Simulation summary

## rhombohedral magnesium aluminum oxide (MgAl2O4) [R3m], -3.6% uniaxial strain along [11-20]
r2SCAN results
m_e*: 0.44 m0